| compound | system | method | remark | result |
|---|---|---|---|---|
| transition structure for gas-phase ligand exchange, Ti(CH3)Cl3 + SiH3N(CH3)2 → Ti(N(CH3)2)Cl3 + SiH3CH3 | on the S = 0 spin surface | ωB97X-D3(BJ) | - | forming Si–C bond length 2.06 Å; forming-bond Si-C Mayer BO 0.70 |
| transition state of the gas-phase ligand exchange SiH2(CH3)(N(CH3)2) + SiH4 → SiH3N(CH3)2 + SiH3CH3 | on the S = 0 spin surface | ωB97X-D3(BJ) | - | interatomic distance R(Si-C) of the cleaving bond 2.14 Å; Mayer bond order for the Si-C bond being cleaved 0.56; interatomic distance R(Si-H) of the cleaving bond 1.66 Å; Mayer bond order for the Si-H bond being cleaved 0.43; forming Si–H bond length 1.67 Å; forming-bond Si-H Mayer BO 0.41 |
| the second transition state in the aqueous cleavage of the Si-C bond of SiF3-CH3 (a cluster model of a low-k organosilicate) by F⁻ | 6 further explicit waters, etchant at 1 mol/L, associative path; at this point: Si-O forms | B3LYP-D4/C-PCM | the vibrations don't confirm a saddle | length of the Si–C bond to the leaving group 1.859 Å; magnitude of the imaginary wavenumber 22 1/cm; forming Si–O bond distance 2.846 Å; angle between the forming bond and the leaving-group bond 179 degrees |
| reactant complex of the gas-phase reaction Hf(CH3)2Cp2 + Si(OH)(OSiH3)3 → Hf(CH3)2Cp(OH) + Si(OSiH3)3(cyclo[CHCHCHCHCH]) | singlet; second reactant: a molecular model of a lone silanol; surface modeled: silica | ωB97X-D3(BJ) | - | Si–C separation for the bond created by the reaction 3.83 Å; Mayer bond index of the Si-C bond that the reaction creates 0.00 |
| first intermediate in the aqueous cleavage of the Si-C bond of SiF3-C≡CH (a cluster model of a low-k film, as made or after a plasma) by OH⁻ | 3 further explicit waters, etchant at 1 mol/L, associative path; at this point: adduct | B3LYP-D4/C-PCM | - | length of the Si–C bond to the leaving group 1.851 Å; Si-O bond length (entering group) 1.651 Å; entering group–reaction centre–leaving group bond angle 122 degrees |
| the transition state of the gas-phase ligand exchange Mo(CH2CHCH2)4 + Si2H6 → MoH(CH2CHCH2)3 + CH2CHCH2SiH2SiH3 | singlet path | ωB97X-D3(BJ) | - | forming Si–C bond length 2.13 Å; forming-bond Si-C Mayer BO 0.58 |
| second intermediate in the aqueous cleavage of the Si-C bond of SiF3-C(SiH3)3 (a cluster model of SiC or SiCO) by F⁻ | 3 further explicit waters, etchant at 1 mol/L, associative path; at this point: adduct | B3LYP-D4/C-PCM | - | length of the Si–C bond to the leaving group 1.951 Å; Si-O bond length (entering group) 1.997 Å; entering group–reaction centre–leaving group bond angle 179 degrees |
| Si(CH3)4···HI precursor complex on the gas-phase protolysis pathway to SiI(CH3)3 + CH4 | in the singlet electronic state | ωB97X-D3(BJ) | - | Si-C bond length (bond that breaks during the reaction) 1.88 Å; Mayer bond order of the reaction's scissile Si–C bond 1.11; H-I bond length (bond that breaks during the reaction) 1.61 Å; Mayer bond order of the reaction's scissile H–I bond 0.97; Si–I separation for the bond created by the reaction 4.77 Å; Mayer bond index of the Si-I bond that the reaction creates 0.00 |
| second intermediate in the aqueous cleavage of the Si-C bond of Si(OH)2F-CH3 (a cluster model of a low-k organosilicate) by two HF | 3 further explicit waters, etchant at 1 mol/L, its parts already together, associative path; at this point: adduct | B3LYP-D4/C-PCM | - | length of the Si–C bond to the leaving group 1.894 Å |
| second transition state in the aqueous cleavage of the Si-C bond of SiH-CH2 at a corner of the cage Si4(CH2)6, whose other corners bear H (a cluster model of SiC) by HF | 3 further explicit waters, etchant at 1 mol/L, direct path with no adduct; at this point: Si-F forms and Si-C breaks | B3LYP-D4/C-PCM | - | length of the Si–C bond to the leaving group 2.702 Å; magnitude of the imaginary wavenumber 113 1/cm; forming Si–F bond distance 2.636 Å; angle between the forming bond and the leaving-group bond 70 degrees |
| the second transition state in the aqueous cleavage of the Si-C bond of SiF3-C6H5 (a cluster model of a low-k film, as made or after a plasma) by HF2⁻ | 3 further explicit waters, etchant at 1 mol/L, associative path; at this point: Si-F forms and H transfer | B3LYP-D4/C-PCM | - | length of the Si–C bond to the leaving group 1.909 Å; magnitude of the imaginary wavenumber 93 1/cm; forming Si–F bond distance 2.402 Å; angle between the forming bond and the leaving-group bond 82 degrees |
| the product complex of the gas-phase ligand exchange WH(CH3)5 + SiH4 → WH2(CH3)4 + SiH3CH3 | singlet | ωB97X-D3(BJ) | - | Si–C separation for the bond created by the reaction 1.88 Å; Mayer bond index of the Si-C bond that the reaction creates 1.09 |
| product complex of the gas-phase reaction Hf(CH3)2Cp2 + Si(NH2)4 → Hf(CH3)2(NH2)Cp + Si(NH2)3(cyclo[CHCHCHCHCH]) | singlet; second reactant: a molecular model of an amino group; surface modeled: silicon nitride | ωB97X-D3(BJ) | - | Si–C separation for the bond created by the reaction 1.90 Å; Mayer bond index of the Si-C bond that the reaction creates 0.96 |
| first transition state in the aqueous cleavage of the Si-C bond of Si(OH)3-CF3 (a cluster model of a low-k film, as made or after a plasma) by acid hydrolysis with H3O⁺ | 3 further explicit waters, etchant at 1 mol/L, associative path; at this point: Si-O forms and H transfer | B3LYP-D4/C-PCM | - | length of the Si–C bond to the leaving group 1.975 Å; magnitude of the imaginary wavenumber 89 1/cm; forming Si–O bond distance 1.983 Å; angle between the forming bond and the leaving-group bond 81 degrees |
| the product complex of the gas-phase reaction Ru(EtCp)(dmpd) + Si(NH2)4 → Ru(dmpd)(NH2) + Si(NH2)3(cyclo[C(CH2CH3)CHCHCHCH]) | singlet; second reactant: a molecular model of an amino group; surface modeled: silicon nitride; dmpd: 2,4-dimethylpentadienyl | ωB97X-D3(BJ) | - | Si–C separation for the bond created by the reaction 2.04 Å; Mayer bond index of the Si-C bond that the reaction creates 0.75 |
| the first intermediate in the aqueous cleavage of the Si-C bond of SiF3-C6H5 (a cluster model of a low-k film, as made or after a plasma) by OH⁻ | 3 further explicit waters, etchant at 1 mol/L, associative path; at this point: adduct | B3LYP-D4/C-PCM | - | length of the Si–C bond to the leaving group 1.872 Å; Si-O bond length (entering group) 1.681 Å; entering group–reaction centre–leaving group bond angle 121 degrees |